DFT results

N replacing O near the interface of SiO2 on the polar Al0.25Ga0.75N surfaces, 2.2 Å deep in a-SiO2 beyond interface no. 1 (metal-polar Al0.25Ga0.75N(0001)), site bound to 2 Si | HISS (remark: one site in one model; the same calculation in HSE06 missed its lab check) | ε(+1/0) − E_VBM, Al0.25Ga0.75N 1.63 eV
N vacancy plus H close to the interface between Si3N4 and a polar face of Al0.25Ga0.75N, amorphous Si3N4 on Al0.25Ga0.75N(000-1) (N face), interface no. 2, 1.4 Å from the interface into the Si3N4 | HSE06 (remark: one site in one model; a metastable level; this method missed its lab check) | ε(+1/0) − E_VBM, Al0.25Ga0.75N 0.71 eV